hybrid DFT (HSE06) run on Rb2VF2Cl4 (C2/m), (110) surface, 22.4 Å film finished: largest spin moment on one atom = 0.810 μB
DFT (r2SCAN) run on Cr2TeO6, (001) film, about 9 Å thick finished: largest spin moment on one atom = 2.879 μB
r2SCAN+rVV10 run on MnBiO4 (I41/amd, No. 141), (110) face, 10.2-Å-thick slab finished: largest spin moment on one atom = 1.903 μB
HSE03 run on NiGeO3 (R-3) finished: largest spin moment on one atom = 1.743 μB